First-principles data

312 MAX phase Ti$_{3}$GeC$_{2}$
functional: r2SCAN
shear modulus: 139 GPa
Young's modulus: 334 GPa
observed: shear modulus 142 GPa, Young's modulus 340 GPa

Mn5Co3 (Im-3m)
functional: r2SCAN+rVV10
volume: 12 Å³ per atom

Ti6PtSb (Pm-3)
functional: PBEsol
shear modulus: 73 GPa
Young's modulus: 188 GPa

NiRh2S4 (Fd-3m)
functional: r2SCAN
energy of formation: -0.6 eV per atom

triclinic CaB$_{4}$O$_{6}$F$_{2}$ (No. 2)
functional: r2SCAN
volume: 12 Å³ per atom

tetragonal Nb$_{2}$Au (No. 139)
functional: r2SCAN
bulk modulus: 188 GPa

orthorhombic Cs$_{2}$Li$_{2}$ZrS$_{4}$ (No. 21)
functional: r2SCAN
electronic permittivity by r2SCAN: 3.62

hexagonal LaNi$_{6}$Si$_{4}$ (No. 187), (10$\bar{1}$1)-oriented surface, ISPIN = 1
functional: r2SCAN
surface energy: 1.6 J/m²

γ-SnF$_{2}$
functional: HSE06+D3
calculated band gap: 4.2 eV

ThIrP (I41md)
functional: r2SCAN
energy of formation: -1.4 eV per atom

rhombohedral NiIr$_{3}$B$_{3}$ (No. 148)
functional: r2SCAN+rVV10
energy of formation: -0.2 eV per atom

tetragonal ScTiO (No. 129), neutral missing O atom, O-rich
functional: r2SCAN
defect formation energy: 6.5 eV

orthorhombic Sr$_{4}$Zn$_{3}$Ga (No. 25)
functional: r2SCAN
largest atomic moment: 0.04 μB
magnetisation: 0.03 T
size of the spin polarisation at Fermi level: 4 %

tetragonal ZrNbNi$_{6}$ (No. 123), N at an interstitial site
functional: r2SCAN
remark: with one Ni atom pushed out of its site
binding energy of one added N atom: 1.04 eV
volume that one added N atom takes up: 10.9 Å³

orthorhombic Ba$_{3}$Ga$_{2}$N$_{4}$ (No. 52)
functional: HSE06
calculated band gap: 2.6 eV

TmFe2Al (P63/mmc), (11-24) surface
functional: r2SCAN
work function: 3.8 eV

Ce3Zr5O16 (C222)
functional: r2SCAN
density: 6.43 g/cm³
energy above competing phases: 46 meV/atom
cohesive energy: 7.26 eV/atom

tetragonal Y$_{4}$Ga$_{2}$O (No. 139)
functional: r2SCAN
density: 5.25 g/cm³
energy above competing phases: 69 meV/atom
cohesive energy: 4.89 eV/atom
states at Fermi level: 0.25 per eV per atom

trigonal SrMn$_{2}$F$_{6}$ (No. 162)
functional: r2SCANh
volume: 15 Å³ per atom

cubic ordered AlSb$_{0.75}$As$_{0.25}$ (No. 215), Pd substitutional on Al
functional: r2SCAN+rVV10, against HSE06's band edges
defect's donor level, below the conduction-band bottom: 1.02 eV
defect's acceptor level, above the valence-band top: 0.70 eV
defect's deepest level, from the nearer band edge: 0.70 eV

orthorhombic ScCrGe$_{2}$ (No. 55)
functional: r2SCAN
energy of formation: -0.5 eV per atom

tetragonal ZnIn$_{2}$SnSb$_{4}$ (No. 121)
functional: r2SCAN with spin-orbit coupling
inversion energy by r2SCAN (negative if inverted): 0.12 eV

orthorhombic Ce$_{2}$FeO$_{5}$ (No. 62)
functional: HSE06
calculated band gap: 0.3 eV

tetragonal Hf$_{2}$Cu$_{2}$Ga$_{3}$ (No. 139)
functional: r2SCAN
shear modulus: 35 GPa
Young's modulus: 95 GPa

rhombohedral Ti$_{7}$GeV$_{16}$O$_{56}$ (No. 148)
functional: HSE06
calculated band gap with spin-orbit coupling: 3.49 eV

GaSb15Br48 (Cm), (22-1) surface
functional: r2SCAN+rVV10
surface energy: 0.2 J/m²

trigonal SrPtTeO$_{6}$ (No. 149)
functional: r2SCAN
net moment: 0.0 μB per atom

CaPbO3 (P-1)
functional: r2SCAN
density: 7.03 g/cm³
energy above competing phases: 55 meV/atom
cohesive energy: 4.59 eV/atom

CsYCdSe3 (Cmcm)
functional: a fit to the RPA's screening (on r2SCAN's bands)
inverse range of the screening: 1.20 Å⁻¹

tetragonal Th$_{2}$In (No. 140), (211)-oriented surface
functional: r2SCAN+rVV10
surface energy: 1.3 J/m²

orthorhombic LaPt$_{2}$Al$_{2}$ (No. 67), ISPIN = 1
functional: r2SCAN
energy of formation: -1.2 eV per atom

Cu2Al2Te3S (C2), (101) surface
functional: r2SCAN+rVV10
surface energy: 0.6 J/m²